orthorhombic Ba3Mg3Al8 (Immm) was studied in r²SCAN, where its unscreened plasma energy of free electrons equals 3.04 eV, its least unscreened plasma energy over polarisations equals 2.37 eV, its lowest plasmon equals 11.35 eV, its plasmonic quality −ε1/ε2 at 633 nm equals 0.03, its sunlight absorbed by an opaque piece equals 40 % and its daylight through a 10 nm film equals 17 %.
Ag2Zn3 (R-3m) was studied in r²SCAN, where its unscreened plasma energy of free electrons equals 8.46 eV, its least unscreened plasma energy over polarisations equals 8.24 eV, its lowest plasmon equals 9.63 eV, its plasmonic quality −ε1/ε2 at 633 nm equals 1.6, its sunlight absorbed by an opaque piece equals 16 % and its daylight through a 10 nm film equals 23 %.
ScAl8 (I4/mmm) was studied in r²SCAN, where its unscreened plasma energy of free electrons equals 6.39 eV, its least unscreened plasma energy over polarisations equals 5.92 eV, its lowest plasmon equals 15.67 eV, its plasmonic quality −ε1/ε2 at 633 nm equals 0.90, its sunlight absorbed by an opaque piece equals 19 % and its daylight through a 10 nm film equals 10 %.
Within r²SCAN, SrRh6SiAs3 (P-6m2) is found to have a unscreened plasma energy of free electrons of 3.44 eV, a least unscreened plasma energy over polarisations of 3.23 eV, a lowest plasmon of 18.61 eV, a sunlight absorbed by an opaque piece of 46 %, a daylight through a 10 nm film of 22 % and a width of hyperbolic range of 0.00 eV.
LaVNiP2 (I-4m2) was studied in r²SCAN, where its unscreened plasma energy of free electrons equals 1.84 eV, its least unscreened plasma energy over polarisations equals 1.73 eV, its lowest plasmon equals 16.13 eV, its sunlight absorbed by an opaque piece equals 51 %, its daylight through a 10 nm film equals 29 % and its width of hyperbolic range equals 0.00 eV.
hexagonal YNi2B (P6222) was studied in r²SCAN, where its unscreened plasma energy of free electrons equals 1.92 eV, its least unscreened plasma energy over polarisations equals 1.71 eV, its lowest plasmon equals 14.19 eV, its sunlight absorbed by an opaque piece equals 44 %, its daylight through a 10 nm film equals 23 % and its width of hyperbolic range equals 0.00 eV.
tetragonal V3Cr4Mn (P4/mmm) was studied in r²SCAN, where its unscreened plasma energy of free electrons equals 4.22 eV, its least unscreened plasma energy over polarisations equals 2.92 eV, its lowest plasmon equals 11.73 eV, its sunlight absorbed by an opaque piece equals 45 %, its daylight through a 10 nm film equals 15 % and its width of hyperbolic range equals 0.00 eV.
Within r²SCAN, hexagonal HfNiGa (P-62c) is found to have a unscreened plasma energy of free electrons of 2.21 eV, a least unscreened plasma energy over polarisations of 0.91 eV, a lowest plasmon of 16.99 eV, a sunlight absorbed by an opaque piece of 45 %, a daylight through a 10 nm film of 16 % and a width of hyperbolic range of 0.24 eV.